r2SCAN gives an O vacancy near the interface of Al2O3 on GaN(0001) (1.1 Å into the amorphous Al2O3 from interface 1, the Ga face, (0001), of GaN against Al2O3, at a site bonded to 2 Al + 1 Ga, Fermi level at the VBM of GaN, against O2 molecules) (remark: one site in one model; includes a wider rearrangement of the stack; not converged with the cell's size; not checked against measurements) a formation energy for a defect charge of +1 of 4.21 eV.
DD-PBE0 gives incorporated water (one molecule, as H2O or two hydroxyls) in amorphous In-Ga-Zn-O with [In]:[Ga]:[Zn] = 1:1:2 (Fermi level at the conduction band minimum, against water vapour) (remark: a learned potential made the glass; not checked against measurements, and a related check on crystals missed; without dispersion) a standard deviation over sites beside voids of the formation energy (charge 0, as two hydroxyls) of 0.32 eV and a standard deviation over sites beside voids of the formation energy (charge 0, as a whole molecule) of 0.30 eV.
r2SCAN predicts that O interstitial in amorphous InGaZnO₄ (cooling rate 3 K/ps) (at a site where it rests at charge 0 as a peroxide ion, with O bonded to Ga at 2.06 Å, In at 2.37 Å, In at 2.44 Å, and O bonded to Ga at 1.86 Å, In at 2.44 Å) (remark: a learned potential made the glass; not checked against measurements, and a related check on crystals missed; a single hole may be bound too weakly; one site in one model) has an Ec − ε(−/2−) of 1.06 eV and an ε(−/2−) − Ev of 0.38 eV.
harmonic transition-state theory on rev-vdW-DF2 gives the decomposition SiFI₃* → SiFI₂* + I* over MnP-structured RhSi (011), Si termination, axes b < a < c (remark: this method missed its lab check on barriers; no saddle, as the path falls straight to the products) a log10 of the rate constant of the forward reaction in s⁻¹ at 200 °C of 13.0, a log10 of the rate constant of the forward reaction in s⁻¹ at 300 °C of 13.1, a log10 of the rate constant of the forward reaction in s⁻¹ at 400 °C of 13.1, a log10 of the reverse rate constant in s⁻¹ at 300 °C, per site at unit coverages of -1.5 and a log10 of the reactive uptake coefficient per gas-surface collision at T = 300 °C of 0.0.